Computed values

Mo(110), with half a layer of O in threefold hollows (2×1), surface Mo atom (bonded to O and 10 Mo, and to Mo of the adsorbate; 1.0 Å below the adsorbate-free surface's top heavy atom; one of 2 alike) beside reacted Mo(C6H6)2 (split into C6H6Mo (on Mo and O) and C6H6 (with no bond to the surface)), coverage 0.89 per nm² by RPBE ΔSCF on r²SCAN+rVV10 geometries (remark: its lab check passed, but had no case like this; other products may be lower) -> BE(Mo 3d5/2) relative to the Fermi edge with single-line experimental calibration 228.02 eV, binding energy offset of the molybdenum 3d5/2 photoemission peak from the substrate's own peak 0.13 eV